splitting of the silicon model compound Si(SiH3)(OH)2-SiH3 at the Si-Si bond by HF in water, 1 further explicit water, etchant at 1 mol/L, associative path | B3LYP-D4/C-PCM (remark: this method missed its lab check) | Gibbs free energy at 25 °C of the upper point relative to the lower point (points taken from the ωB97M-V barrier): 111.4 kJ mol⁻¹
CoSi2(111) (bare, Si-Co-Si termination), C atom (bonded to O and Co; one of 7 alike) of intact adsorbed Co2(CO)8, coverage 0.91 per nm² | PBEsol ΔSCF on r2SCAN+rVV10 geometries (remark: its lab check passed, but had no case like this; at best metastable, as a reacted form is lower) | C 1s binding energy (referenced to the Fermi level, calibrated to one measured line): 286.70 eV